Ba2 Cu1 Ni1 O4 in C2/m (-2% biaxial strain in the (001) plane) was studied in GGA-PBEsol, where its largest spin moment on one atom equals 0.480 μB, its energy relative to the unstrained cell equals 7.982 meV/atom and its mean in-plane stress, positive in tension equals -4.269 GPa. Within LDA+U, orthorhombic copper metagermanate (-1% uniaxial strain along [010]) (remark: not the ground state) is found to have a largest spin moment on one atom of 0.726 μB.